According to transition-state theory on optB88-vdW//r2SCAN+rVV10, the reaction [CH3O3S]* + MoO2Cl2 → Cl* + [CH3O3S]MoO2Cl at a full inhibitor layer of methanesulfonic acid (bound by MeSO3H + OH* → CH3SO3* + H2O; 3.4 per nm²), less one molecule per cell, on amorphous SiO2 surface with an OH density of 4.1 nm⁻² (cell footprint 1.45 nm², gas pressure set to 10 Pa) (remark: not checked against measurements; one patch of a glass that a learned potential made; the slab has a lower form; with estimated vibrations) has a log10 of the net turnover frequency in s⁻¹ at 250 °C, neglecting competing reactions of -8.2, a log10 of the net turnover frequency in s⁻¹ at 400 °C, neglecting competing reactions of -6.6 and a log10 of the net turnover frequency in s⁻¹ at 550 °C, neglecting competing reactions of -5.6.
According to transition-state theory on r2SCAN+rVV10, the reaction OH* + nPrCOOH → C4H7O2* + H2O (nPrCOOH = butanoic acid) on amorphous Al2O3 with 7.2 OH per nm² (1.11 nm² cell, gas at 10 Pa) (remark: this method missed its lab check on sticking probabilities; one patch of a glass that a learned potential made; other bonds change too; the slab has a lower form; with estimated vibrations) has a log10 of the net turnover frequency in s⁻¹ at 150 °C, neglecting competing reactions of 4.4, a log10 of the net turnover frequency in s⁻¹ at 250 °C, neglecting competing reactions of 4.4, a log10 of the net turnover frequency in s⁻¹ at 350 °C, neglecting competing reactions of 4.3 and a log10 of the net turnover frequency in s⁻¹ at 450 °C, neglecting competing reactions of 4.2.
According to transition-state theory on optB88-vdW//r2SCAN+rVV10, the reaction Ru(dmbd)(CO)3 → Ru(dmbd)(CO)2* + CO* (Ru(dmbd)(CO)3 = tricarbonyl(2,3-dimethylbutadiene)ruthenium) at a full inhibitor layer of 3-hexyne (bound by hexyne → C6H9* + ½ H2; 3.2 per nm²) on bare Ru(0001) (1.57 nm² cell, gas at 10 Pa) (remark: not checked against measurements; with estimated vibrations) has a log10 of the net turnover frequency in s⁻¹ at 150 °C, neglecting competing reactions of -18.4, a log10 of the net turnover frequency in s⁻¹ at 250 °C, neglecting competing reactions of -15.4 and a log10 of the net turnover frequency in s⁻¹ at 350 °C, neglecting competing reactions of -13.4.
At the transition-state theory on optB88-vdW//r2SCAN+rVV10 level, the reaction HfCpCl3 → Hf(C5H5)Cl2* + Cl* (HfCpCl3 = trichloro(cyclopentadienyl)hafnium) at a full inhibitor layer of acetic acid (bound by AcOH → C2H3O2* + ½ H2; 7.4 per nm²), less one molecule per cell, on bare W(110) (1.48 nm² cell, gas at 10 Pa) (remark: not checked against measurements; a product has no bond to the surface, and might desorb; its electronic state is in doubt; the inhibitors move aside, over an unknown barrier; the product can fall back, so it assumes a further step that takes 1 s; with estimated vibrations) shows a log10 of the net turnover frequency in s⁻¹ at 150 °C, neglecting competing reactions of -30.6, a log10 of the net turnover frequency in s⁻¹ at 250 °C, neglecting competing reactions of -27.6 and a log10 of the net turnover frequency in s⁻¹ at 350 °C, neglecting competing reactions of -25.5.
According to transition-state theory on optB88-vdW//r2SCAN+rVV10, the reaction N-H* + BCl3 → N-BCl2* + HCl on amorphous Si3N4 film surface with NH2 and NH site densities of 4.3 and 4.3 nm⁻², respectively (cell footprint 1.16 nm², gas pressure set to 10 Pa) (remark: r2SCAN+rVV10 missed its lab check on sticking probabilities; includes a surface proton's move; its edge-sharing tetrahedra may be unusually reactive; one patch of a glass that a learned potential made; the adsorbed by-product has given its proton to another atom; the slab has a lower form) has a log10 of the net turnover frequency in s⁻¹ at 150 °C, neglecting competing reactions of 3.9, a log10 of the net turnover frequency in s⁻¹ at 250 °C, neglecting competing reactions of 4.3, a log10 of the net turnover frequency in s⁻¹ at 350 °C, neglecting competing reactions of 4.3 and a log10 of the net turnover frequency in s⁻¹ at 450 °C, neglecting competing reactions of 4.3.